First-principles data

Mo-for-Si substitution at the (114)[11̄0] symmetric tilt grain boundary in MoSi₂ with the C11b structure (antisite areal density 1/0.81 nm⁻²) was studied in RPBE (remark: not checked against measurements; the fracture surfaces are metastable), where its ΔW_sep per antisite atom (Rice-Wang, negative for embrittlement), antisite atom at its as-cleaved position equals 1.21 eV.
Within DFT-PBEsol, silicon substituted for titanium at the (131) twin boundary in C54-structured TiSi₂ (one antisite atom per 0.73 nm², with a the shortest axis and c the longest) (remark: not checked against measurements) is found to have a ΔW_sep per antisite atom (Rice-Wang, negative for embrittlement), antisite atom at its as-cleaved position of -0.39 eV.
Si substituting for Co at the coincidence interface between O-terminated α-quartz SiO₂(0001) and B20 CoSi(001) (1 antisite/1.54 nm², 8:7 surface-cell match, twist angle 0°, strain in SiO₂ of 2.9% and 1.8%) was studied in RPBE (remark: the same calculation in r2SCAN missed its lab check; an idealized interface, with no sites tried inside the SiO2; the partner has distorted; the host has moments that may be an artifact; the interface was relaxed in a higher electronic state; the conductor would break within itself first; the fracture surfaces are metastable; the bare oxygen-rich face may have a lower form), where its Rice–Wang ΔW_sep per antisite atom, antisite on the CoSi fracture surface (negative = embrittling) equals -0.18 eV.
substitutional Ir on the Al site at the Σ3 (111)[11̄0] symmetric tilt grain boundary of CsCl-type IrAl (antisite areal density 1/0.62 nm⁻²) was studied in RPBE (remark: not checked against measurements; the fracture surfaces are metastable), where its Rice-Wang embrittlement energy per antisite atom, negative if embrittling, antisite atom at the most stable site of either fracture surface equals 0.20 eV.
Al substituting for Rh at the Σ5 (310)[001] symmetric tilt grain boundary in CsCl-type RhAl (one antisite atom per 0.84 nm²) was studied in DFT-PBEsol (remark: not checked against measurements), where its Rice-Wang embrittlement energy per antisite atom, negative if embrittling, antisite atom at the most stable site of either fracture surface equals -2.07 eV.
Within DFT-PBEsol, nickel on Al sites in the NiAl(110) / Si-terminated 3C-SiC(111) coincidence interface (1 antisite/1.16 nm², 10:14 surface-cell match, twist angle 10.9°, strain in SiC of 1.4% and -0.6%) (remark: the same calculation in r2SCAN missed its lab check; an idealized interface, with no sites tried inside the SiC) is found to have a Rice–Wang ΔW_sep per antisite atom, antisite on the NiAl fracture surface (negative = embrittling) of 0.35 eV.
substitutional Sc on Al sites at the Al₃Sc(111)/TaN(0001) interface (WC-type TaN, N-terminated) (1 antisite/0.87 nm², 1:4 surface-cell match, twist angle 0°, strain in TaN of -1.6% and -1.6%) was studied in DFT-r2SCAN (remark: this method missed its lab check; an idealized interface, with no sites tried inside the TaN; the conductor would break within itself first; the fracture surfaces are metastable), where its Rice–Wang ΔW_sep per antisite atom, antisite on the Al₃Sc fracture surface (negative = embrittling) equals 1.05 eV and its work-of-separation change per unit area with the antisite atom on the Al₃Sc fracture surface equals 0.19 J/m².
W substituting for Si at the coincidence interface of tetragonal WSi2(110) with Si-terminated 3C-SiC(111) (one antisite atom per 0.71 nm², matched at 4:9 surface cells, rotated by 0.2°, SiC strained by -1.7% and -2.5%) was studied in DFT-PBEsol (remark: the same calculation in r2SCAN missed its lab check; an idealized interface, with no sites tried inside the SiC), where its Rice–Wang ΔW_sep per antisite atom, antisite on the WSi₂ fracture surface (negative = embrittling) equals 0.03 eV.
Within DFT-PBEsol, Si replacing Co at the coincidence heterointerface of CoSi(001) in the B20 structure and the Ti-terminated (111) face of TiN (1 antisite/1.15 nm², 6:15 surface-cell match, twist angle 0°, strain in TiN of 1.5% and -2.4%) (remark: the same calculation in r2SCAN missed its lab check; an idealized interface, with no sites tried inside the TiN; the interface was relaxed in a higher electronic state; the conductor would break within itself first) is found to have a Rice–Wang ΔW_sep per antisite atom, antisite on the CoSi fracture surface (negative = embrittling) of -0.60 eV.
Ti substituting for Si at the coincidence interface of C54 TiSi2(001) with Ta-terminated WC-type TaN(0001) (one antisite atom per 1.38 nm², matched at 7:19 surface cells, rotated by 4.2°, TaN strained by -1.2% and -1.8%, with a the shortest axis and c the longest) was studied in DFT-PBEsol (remark: the same calculation in r2SCAN missed its lab check; an idealized interface, with no sites tried inside the TaN; the conductor would break within itself first), where its Rice–Wang ΔW_sep per antisite atom, antisite on the TaN fracture surface (negative = embrittling) equals 0.87 eV.
Within DFT-PBEsol, Si substituting for Co at the coincidence interface of Si-terminated CoSi2(111) with N-terminated wurtzite AlN(000-1) (one antisite atom per 1.10 nm², matched at 9:13 surface cells, rotated by 13.9°, AlN strained by 0.7% and 0.7%) (remark: the same calculation in r2SCAN missed its lab check; an idealized interface, with no sites tried inside the AlN; the conductor would break within itself first; includes a transfer of charge that parted faces wouldn't have) is found to have a Rice–Wang ΔW_sep per antisite atom, antisite on the AlN fracture surface (negative = embrittling) of -3.88 eV.
Within DFT-r2SCAN, Si substituting for Ni at the coincidence interface of Si-terminated NiSi2(111) with Ta-terminated WC-type TaN(0001) (one antisite atom per 0.88 nm², matched at 7:12 surface cells, rotated by 10.9°, TaN strained by -1% and -1%) (remark: this method missed its lab check; an idealized interface, with no sites tried inside the TaN; the host has moments that may be an artifact; the conductor would break within itself first) is found to have a Rice–Wang ΔW_sep per antisite atom, antisite on the NiSi₂ fracture surface (negative = embrittling) of 0.04 eV and a work-of-separation change per unit area with the antisite atom on the NiSi₂ fracture surface of 0.01 J/m².
Within RPBE, Si substituting for Co at the coincidence interface of Si-terminated CoSi2(111) with Ru(0001) (one antisite atom in 0.86 nm², cells matched 7:13 at the surfaces, in-plane twist 5.2°, Ru strains 2% and 2%) (remark: the same calculation in r2SCAN missed its lab check; an idealized interface, with no sites tried inside the Ru; the conductor would break within itself first) is found to have a Rice–Wang ΔW_sep per antisite atom, antisite on the Ru fracture surface, negative means embrittling of 0.06 eV.
Within DFT-PBEsol, Si substituting for Ti at the metastable form of the coincidence interface of C54 TiSi2(001) with N-terminated wurtzite AlN(000-1) (one antisite atom per 0.79 nm², matched at 4:9 surface cells, rotated by 0.1°, AlN strained by 2.5% and 1.9%, with a the shortest axis and c the longest) (remark: the same calculation in r2SCAN missed its lab check; an idealized interface, with no sites tried inside the AlN; the clean interface may be only metastable; the conductor would break within itself first; includes a transfer of charge that parted faces wouldn't have) is found to have a Rice–Wang ΔW_sep per antisite atom, antisite on the AlN fracture surface (negative = embrittling) of -3.78 eV.
Mo substituting for Si at the coincidence interface of tetragonal MoSi2(110) with two sheets of graphene (one antisite atom per 0.71 nm², matched at 4:13 surface cells, rotated by 13.9°, graphene strained by 2.1% and 1.8%) was studied in r2SCAN+rVV10 (remark: the same calculation in r2SCAN missed its lab check; an idealized interface, with no sites tried inside the graphene; may not be fully relaxed), where its Rice-Wang change in the work of separation per antisite atom (negative if embrittling) (antisite atom on the graphene fracture surface) equals 6.82 eV and its change in the work of separation per area (antisite atom on the graphene fracture surface) equals 1.55 J/m².
Within RPBE, Ni on the Si site at the (011) twin boundary in MnP-type NiSi (antisite areal density 1/0.66 nm⁻²) (remark: not checked against measurements; a lower, rearranged form isn't counted) is found to have a Rice-Wang embrittlement energy per antisite atom, negative if embrittling, antisite atom at the most stable site of either fracture surface of -0.12 eV.
Co substituting for Si at the coincidence interface of Si-terminated CoSi2(111) with bcc Ta(110) (one antisite atom in 1.22 nm², cells matched 5:8 at the surfaces, in-plane twist 24.7°, Ta strains 0.5% and -1.5%) was studied in RPBE (remark: the same calculation in r2SCAN missed its lab check; an idealized interface, with no sites tried inside the Ta; the conductor would break within itself first), where its Rice–Wang ΔW_sep per antisite atom, antisite on the CoSi₂ fracture surface (negative = embrittling) equals -0.12 eV.
Al substituting for Ni at the coincidence interface of NiAl(110) with two sheets of graphene (one antisite atom per 1.04 nm², matched at 9:20 surface cells, rotated by 30°, graphene strained by 0.8% and -1.2%) was studied in rev-vdW-DF2 (remark: the same calculation in r2SCAN missed its lab check; an idealized interface, with no sites tried inside the graphene), where its Rice–Wang ΔW_sep per antisite atom, antisite on the NiAl fracture surface (negative = embrittling) equals 0.02 eV.
Si substituting for Co at the coincidence interface of Si-terminated CoSi2(111) with Ta-terminated WC-type TaN(0001) (1 antisite/0.86 nm², 7:12 surface-cell match, twist angle 10.9°, strain in TaN of -2.2% and -2.2%) was studied in DFT-r2SCAN (remark: this method missed its lab check; an idealized interface, with no sites tried inside the TaN; the conductor would break within itself first), where its Rice–Wang ΔW_sep per antisite atom, antisite on the CoSi₂ fracture surface (negative = embrittling) equals -1.06 eV and its work-of-separation change per unit area with the antisite atom on the CoSi₂ fracture surface equals -0.20 J/m².
Ni-substituting Al at the [001] symmetric tilt Σ5 (310) grain boundary in CsCl-type NiAl (antisite areal density 1/0.78 nm⁻²) was studied in DFT-PBEsol (remark: not checked against measurements), where its Rice-Wang embrittlement energy per antisite atom, negative if embrittling, antisite atom at the most stable site of either fracture surface equals -1.17 eV.
Within DFT-PBEsol, Cu substituting for Al at the coincidence interface of Al-terminated θ-CuAl2(001) with TiN(001) (1 antisite/0.72 nm², 1:4 surface-cell match, twist angle 0°, strain in TiN of 0.3% and 0.3%) (remark: the same calculation in r2SCAN missed its lab check; an idealized interface, with no sites tried inside the TiN) is found to have a Rice–Wang ΔW_sep per antisite atom, antisite on the TiN fracture surface (negative = embrittling) of 2.87 eV.
Within DFT-r2SCAN, Al substituting for Ru at the Σ3 (111)[1-10] symmetric tilt grain boundary in CsCl-type RuAl (one antisite atom per 0.62 nm²) (remark: not checked against measurements; the fracture surfaces are metastable) is found to have a Rice-Wang embrittlement energy per antisite atom, negative if embrittling, antisite atom at the most stable site of either fracture surface of -1.60 eV, a change in W_sep per unit area, antisite at its most stable site on whichever fracture surface it prefers of -0.42 J/m² and an E_seg^FS, antisite from bulk RuAl to its most stable site on either fracture surface (negative = binding) of -2.13 eV.
Within DFT-r2SCAN, Si substituting for Ti at the metastable form of the coincidence interface of C54 TiSi2(001) with N-terminated TiN(111) (one antisite atom per 1.38 nm², matched at 7:19 surface cells, rotated by 4.2°, TiN strained by -3.1% and -3.6%, with a the shortest axis and c the longest) (remark: this method missed its lab check; an idealized interface, with no sites tried inside the TiN; the clean interface may be only metastable; the fracture surfaces are metastable; the host has moments that may be an artifact; the conductor would break within itself first) is found to have a Rice–Wang ΔW_sep per antisite atom, antisite on the TiSi₂ fracture surface (negative = embrittling) of -1.92 eV and a work-of-separation change per unit area with the antisite atom on the TiSi₂ fracture surface of -0.22 J/m².
Within RPBE, Al substituting for Ru at the coincidence interface of RuAl(110) with N-terminated TiN(111) (one antisite atom per 1.64 nm², matched at 13:21 surface cells, rotated by 11.3°, TiN strained by 1.7% and -1.2%) (remark: the same calculation in r2SCAN missed its lab check; an idealized interface, with no sites tried inside the TiN) is found to have a Rice–Wang ΔW_sep per antisite atom, antisite on the TiN fracture surface (negative = embrittling) of 0.12 eV.
Mo substituting for Si at the coincidence interface of tetragonal MoSi2(110) with Si-terminated 3C-SiC(111) (1 antisite/0.71 nm², 4:9 surface-cell match, twist angle 0.1°, strain in SiC of -2% and -2.3%) was studied in DFT-r2SCAN (remark: this method missed its lab check; an idealized interface, with no sites tried inside the SiC), where its Rice–Wang ΔW_sep per antisite atom, antisite on the MoSi₂ fracture surface (negative = embrittling) equals 0.50 eV and its work-of-separation change per unit area with the antisite atom on the MoSi₂ fracture surface equals 0.11 J/m².
Within DFT-PBEsol, Sc substituting for Al at the coincidence interface of Al3Sc(111) with Si-terminated 3C-SiC(111) (1 antisite/1.16 nm², 4:13 surface-cell match, twist angle 13.9°, strain in SiC of 4.1% and 4.1%) (remark: the same calculation in r2SCAN missed its lab check; an idealized interface, with no sites tried inside the SiC; the conductor would break within itself first) is found to have a Rice–Wang ΔW_sep per antisite atom, antisite on the Al₃Sc fracture surface (negative = embrittling) of 1.29 eV.
Within RPBE+D4, Co substituting for Si at the coincidence interface of B20 CoSi(001) with two sheets of graphene (one antisite atom per 0.77 nm², matched at 4:15 surface cells, rotated by 15°, graphene strained by 0.8% and -3%) (remark: the same calculation in r2SCAN missed its lab check; an idealized interface, with no sites tried inside the graphene; the interface was relaxed in a higher electronic state; the host has moments that may be an artifact) is found to have a Rice–Wang ΔW_sep per antisite atom, antisite on the CoSi fracture surface (negative = embrittling) of 0.00 eV.
aluminum atom in place of scandium at the Σ5 [001](210) symmetric tilt grain boundary in L12 Al₃Sc (antisite areal density 1/1.12 nm⁻²) was studied in RPBE (remark: not checked against measurements), where its Rice-Wang embrittlement energy per antisite atom, negative if embrittling, antisite atom at the most stable site of either fracture surface equals -0.36 eV.
Within RPBE, Al substituting for Ni at the coincidence interface of NiAl(110) with Ta-terminated WC-type TaN(0001) (one antisite atom per 1.51 nm², matched at 13:20 surface cells, rotated by 16.1°, TaN strained by 1.5% and -0.6%) (remark: the same calculation in r2SCAN missed its lab check; an idealized interface, with no sites tried inside the TaN; the conductor would break within itself first) is found to have a Rice–Wang ΔW_sep per antisite atom, antisite on the NiAl fracture surface (negative = embrittling) of -0.18 eV.
W substituting for Si at the (112)[1-10] symmetric tilt grain boundary in C11b WSi2 (one antisite atom per 0.82 nm²) was studied in DFT-r2SCAN (remark: not checked against measurements), where its Rice-Wang embrittlement energy per antisite atom, negative if embrittling, antisite atom at the most stable site of either fracture surface equals 0.18 eV, its change in W_sep per unit area, antisite at its most stable site on whichever fracture surface it prefers equals 0.04 J/m² and its E_seg^FS, antisite from bulk WSi₂ to its most stable site on either fracture surface (negative = binding) equals -2.59 eV.
Within DFT-r2SCAN, aluminum on Ru sites in the RuAl(110) / Si-terminated 3C-SiC(111) coincidence interface (1 antisite/1.64 nm², 13:20 surface-cell match, twist angle 16.1°, strain in SiC of 0.8% and -1.3%) (remark: this method missed its lab check; an idealized interface, with no sites tried inside the SiC; the host has moments that may be an artifact; includes a transfer of charge that parted faces wouldn't have) is found to have a Rice–Wang ΔW_sep per antisite atom, antisite on the SiC fracture surface (negative = embrittling) of 0.59 eV and a work-of-separation change per unit area with the antisite atom on the SiC fracture surface of 0.06 J/m².
Within DFT-r2SCAN, Sc substituting for Al at the coincidence interface of Al3Sc(111) with Ti(0001) (one antisite atom per 0.87 nm², matched at 1:4 surface cells, rotated by 0°, Ti strained by -1.6% and -1.6%) (remark: this method missed its lab check; an idealized interface, with no sites tried inside the Ti; the conductor would break within itself first) is found to have a Rice–Wang ΔW_sep per antisite atom, antisite on the Al₃Sc fracture surface (negative = embrittling) of -0.53 eV and a work-of-separation change per unit area with the antisite atom on the Al₃Sc fracture surface of -0.10 J/m².